otherwise H-covered Ge(110), band of the Ge-H stretch of GeH bonded to three Ge (3 modes per cell) at the reacting site after the step BH3(g) → BH2* + H* (at two bonded surface atoms (bare Ge and bare Ge)), 1.4 nm² cell
functional: rev-vdW-DF2
remark: the product may have lower forms
harmonic wavenumber (intensity-weighted mean): 1973 cm-1